Simulation summary

Within HSE06@PBE, monoclinic ordered Ga1.5Al0.5BN3 (Cm) is found to have a theoretical direct gap Eg,dir of 2.826 eV.